Computed values

Calculations on the gas-phase ligand exchange Pt(CH3)3Cp + AlH3 → PtH(CH3)2Cp + AlH2(CH3) with r²SCAN-D4//ωB97X-D3(BJ) (remark: not checked against measurements) yield an enthalpy of the singlet transition state for step 2 of 2 relative to the separated reactants at 298 K of -43.3 kJ/mol.
With ωB97M-V//ωB97X-D3(BJ), we obtain for the gas-phase insertion HfF4 + SiH2 → Hf(SiH2F)F3 (remark: this method missed its lab check on activation energies) an enthalpy of the singlet transition state for step 2 of 2 relative to the separated reactants at 298 K of -101.8 kJ/mol.
Calculations on the O-atom transfer RhCl(CO)$_2$(g) + N$_2$O(g) → RhOCl(CO)$_2$(g) + N$_2$(g) with r²SCAN-D4//ωB97X-D3(BJ) (remark: the same calculation in ωB97M-V missed its lab check on activation energies; part of the path wasn't followed, so the barrier may be higher) yield a transition-state enthalpy at 298 K (relative to the separated reactants, triplet path) of 173.6 kJ/mol.
Calculations on the addition reaction MoO$_2$Br$_2$ + HCHO → Mo(HCOO)(OH)Br$_2$ in the gas phase with PBE0-D3(BJ)//ωB97X-D3(BJ) (remark: not checked against measurements) yield a H(TS) − H(separated reactants) at 298 K for triplet step 2 of 2 of 202.7 kJ/mol.
With ωB97M-V//ωB97X-D3(BJ), we obtain for the gas-phase ligand exchange TiBr4 + Al(CH3)3 → Ti(CH3)Br3 + Al(CH3)2Br (remark: not checked against measurements) an enthalpy of the singlet transition state for step 1 of 2 relative to the separated reactants at 298 K of -8.5 kJ/mol.
With PBE0-D3(BJ)//ωB97X-D3(BJ), we obtain for the gas-phase ligand exchange Cu(acac)2 + AlH3 → CuH(acac) + AlH2(acac) (acac: acetylacetonate) (remark: not checked against measurements; a far lower saddle may exist) a transition-state enthalpy at 298 K (relative to the separated reactants, doublet path, step 1 of 2) of -106.2 kJ/mol.
With PBE0-D3(BJ)//ωB97X-D3(BJ), we obtain for MoO$_2$Br$_2$ + BCl$_3$ → MoO$_2$BrCl + BBrCl$_2$ (gas-phase ligand exchange) (remark: not checked against measurements) an enthalpy of the singlet transition state for step 1 of 2 relative to the separated reactants at 298 K of 33.4 kJ/mol.
With PBE0-D3(BJ)//ωB97X-D3(BJ), we obtain for the bimolecular gas-phase abstraction step SiH3 + RhCl(PF3)2 → SiH3Cl + Rh(PF3)2 (remark: the same calculation in ωB97M-V missed its lab check on activation energies; the saddle lies below the separated products; part of the path wasn't followed, so the barrier may be higher) a transition-state enthalpy at 298 K (relative to the separated reactants, doublet path) of -153.1 kJ/mol.
With PW6B95-D3(BJ)//ωB97X-D3(BJ), we obtain for SiBr$_4$ + AlH(CH$_3$)$_2$ → SiHBr$_3$ + Al(CH$_3$)$_2$Br (gas-phase ligand exchange) (remark: not checked against measurements) an enthalpy of the singlet transition state for step 1 of 2 relative to the separated reactants at 298 K of -11.1 kJ/mol.
Calculations on the gas-phase ligand exchange Ti(CH3)Cl3 + AlH3 → TiHCl3 + AlH2(CH3) with CCSD(T)//ωB97X-D3(BJ) (remark: not checked against measurements; a lower saddle may exist; its basis overbinds saddles with such heavy atoms, so the barrier is probably too low) yield an enthalpy of the singlet transition state for step 2 of 2 relative to the separated reactants at 298 K of -44.8 kJ/mol.
With r²SCAN-D4//ωB97X-D3(BJ), we obtain for the gas-phase formation of Rh(SiHCl2)(PF3)2 and HCl from RhCl(PF3)2 and SiH2Cl2 by silylation (remark: not checked against measurements) an enthalpy of the singlet transition state for step 2 of 2 relative to the separated reactants at 298 K of -22.6 kJ/mol.
With PBE0-D3(BJ)//ωB97X-D3(BJ), we obtain for the addition reaction MoO$_2$I$_2$ + NH$_3$ → Mo(NH$_2$O)(OH)I$_2$ in the gas phase (remark: not checked against measurements; part of the path wasn't followed, so the barrier may be higher) a H(TS) − H(separated reactants) at 298 K for triplet step 2 of 2 of 265.9 kJ/mol.
With r²SCAN-D4//ωB97X-D3(BJ), we obtain for the gas-phase F/N(CH$_3$)$_2$ exchange between MoF$_6$ and Al(N(CH$_3$)$_2$)3 yielding Mo(N(CH$_3$)$_2$)F$_5$ and Al(N(CH$_3$)$_2$)2F (remark: not checked against measurements) an enthalpy of the singlet transition state for step 1 of 2 relative to the separated reactants at 298 K of -47.5 kJ/mol.
With PW6B95-D3(BJ)//ωB97X-D3(BJ), we obtain for BCl$_3$ + AlI$_3$ → BCl$_2$I + AlClI$_2$ (gas-phase ligand exchange) (remark: not checked against measurements) an enthalpy of the singlet transition state for step 2 of 2 relative to the separated reactants at 298 K of -8.7 kJ/mol.
Calculations on the gas-phase ligand exchange Cu(P(CH3)3)(acac) + AlH3 → CuH(P(CH3)3) + AlH2(acac) (acac: acetylacetonate) with r²SCAN-D4//ωB97X-D3(BJ) (remark: not checked against measurements) yield an enthalpy of the singlet transition state for step 2 of 2 relative to the separated reactants at 298 K of -167.8 kJ/mol.
Calculations on the gas-phase ligand exchange Mo(CH2CHCH2)Cp(CO)2 + Al(CH3)3 → Mo(CH2CHCH2)(CH3)(CO)2 + Al(CH3)2Cp with r²SCAN-D4//ωB97X-D3(BJ) (remark: not checked against measurements) yield an enthalpy of the singlet transition state for step 1 of 2 relative to the separated reactants at 298 K of 136.5 kJ/mol.
With PW6B95-D3(BJ)//ωB97X-D3(BJ), we obtain for the gas-phase silylation Ir(MeCp)(cod) + SiH4 → Ir(SiH3)(cod) + MeCpH (MeCpH: 1-methylcyclopentadiene, cod: 1,5-cyclooctadiene) (remark: not checked against measurements) an enthalpy of the singlet transition state for step 1 of 2 relative to the separated reactants at 298 K of 95.0 kJ/mol.
Calculations on Rh(CH$_2$CHCH$_2$)$_3$ + Al(C$_2$H$_5$)$_3$ → Rh(CH$_2$CHCH$_2$)$_2$(C$_2$H$_5$) + Al(CH$_2$CHCH$_2$)(C$_2$H$_5$)$_2$ (gas-phase ligand exchange) with PBE0-D3(BJ)//ωB97X-D3(BJ) (remark: not checked against measurements; DFT didn't confirm the whole path; part of the path wasn't followed, so the barrier may be higher) yield an enthalpy of the singlet transition state for step 1 of 2 relative to the separated reactants at 298 K of 9.6 kJ/mol.
Calculations on the gas-phase reaction RuCp2 + Si(NH2)4 → Ru(NH2)Cp + Si(NH2)3(cyclo[CHCHCHCHCH]) (second reactant: a molecular model of an amino group; surface modeled: silicon nitride) with r²SCAN-D4//ωB97X-D3(BJ) (remark: not checked against measurements; another of the model's groups binds in the highest saddle, which may lie too low) yield an enthalpy of the singlet transition state for step 1 of 2 relative to the separated reactants at 298 K of 216.4 kJ/mol.
Calculations on WCl$_6$ + BH$_3$ → WHCl$_5$ + BH$_2$Cl (gas-phase ligand exchange) with r²SCAN-D4//ωB97X-D3(BJ) (ωB97X-V for some structures) (remark: not checked against measurements; one step's saddle wasn't found in DFT) yield an enthalpy of the singlet transition state for step 1 of 2 relative to the separated reactants at 298 K of 15.4 kJ/mol.
With r²SCAN-D4//ωB97X-D3(BJ), we obtain for the gas-phase reaction MoO2Br2 + Si(OSiH3)3 → MoO2Br + SiBr(OSiH3)3 (second reactant: a molecular model of an E′ centre, which is a threefold Si with an unpaired electron; surface modeled: silica) (remark: not checked against measurements; part of the path wasn't followed, so the barrier may be higher) a transition-state enthalpy at 298 K (relative to the separated reactants, doublet path) of -22.2 kJ/mol.
Calculations on the gas-phase protolysis Ru(EtCp)(dmpd) + HI → Ru(EtCp)I + Hdmpd (Hdmpd: 2,4-dimethyl-1,3-pentadiene, dmpd: 2,4-dimethylpentadienyl) with PW6B95-D3(BJ)//ωB97X-D3(BJ) (remark: the same calculation in ωB97M-V missed its lab check on activation energies; a far lower saddle may exist) yield an enthalpy of the singlet transition state for step 1 of 2 relative to the separated reactants at 298 K of -6.6 kJ/mol.
Calculations on the addition reaction VOCl$_3$ + BH$_3$ → VH(BH$_2$O)Cl$_3$ in the gas phase with PBE0-D3(BJ)//ωB97X-D3(BJ) (remark: not checked against measurements; one step's saddle wasn't found in DFT) yield an enthalpy of the singlet transition state for step 2 of 2 relative to the separated reactants at 298 K of -12.4 kJ/mol.
Calculations on the gas-phase addition MoO2Br2 + BH3 → MoH(O)(BH2O)Br2 with PBE0-D3(BJ)//ωB97X-D3(BJ) (remark: not checked against measurements) yield an enthalpy of the singlet transition state for step 2 of 2 relative to the separated reactants at 298 K of -65.9 kJ/mol.
Calculations on the gas-phase silylation RuCp2 + SiH4 → Ru(SiH3)Cp + CpH with r²SCAN-D4//ωB97X-D3(BJ) (remark: not checked against measurements) yield an enthalpy of the singlet transition state for step 1 of 2 relative to the separated reactants at 298 K of 140.5 kJ/mol.